Simulation summary

formula & space group & method & remark & result \\
\hline
LuCuSi & P63/mmc & DFT (r2SCAN) & - & elastic constant (C11) 235 GPa; elastic constant (C12) 65.1 GPa; elastic constant (C13) 74.1 GPa; elastic constant (C33) 111 GPa; elastic constant (C44) 69.6 GPa \\
C$_{4}$H$_{6}$N$_{11}$NaO$_{2}$ & C2/c, No. 15 & r²SCAN+rVV10 & elastically unstable & elastic constant (C46) -5.8 GPa \\
CoPdTe$_{4}$ & P2/m, No. 10 & r²SCAN+rVV10 & - & elastic constant (C44) 37.0 GPa; elastic constant (C55) 21.5 GPa; elastic constant (C66) 23.6 GPa; elastic constant (C15) 1.2 GPa; elastic constant (C25) -10.0 GPa; elastic constant (C35) 13.9 GPa \\
Y$_{8}$Se$_{3}$S$_{4}$ & C2/m, No. 12 & DFT (r2SCAN) & - & elastic constant (C46) -1.9 GPa \\